DFT results

At the PBEsol level, Co4 Pd1 Pt1 [F-43m, no. 216] shows an elastic Debye temperature of 378.4 K.
According to PBEsol, Co1 Ni1 Zn2 [P4/mmm, no. 123] has an elastic Debye temperature of 429.5 K.
According to PET-OMat-S (machine-learned potential), Al3 As2 B1 P2 [Pmm2, no. 25] has an elastic Debye temperature of 484.0 K.
At the PBEsol level, MoRh2Al [P4/mmm] shows an elastic Debye temperature of 524.9 K.
At the HSE06 level, Ta1 W5 [Cmmm, no. 65] shows an elastic Debye temperature of 362.9 K.
According to PBEsol, ordered Hf0.5Ti0.5O2 [P21/m, no. 11] has an elastic Debye temperature of 445.5 K.
At the PBEsol level, Nb1 Ni1 Pt2 [Pmmn, no. 59] shows an elastic Debye temperature of 349.1 K.
According to MACE-MPA-0 (machine-learned potential), Bi1 Lu3 O3 [C2/m, no. 12] (remark: doubtful: it relaxed to a cell whose proportions differ from the given one's by over 8%) has an elastic Debye temperature of 238.7 K.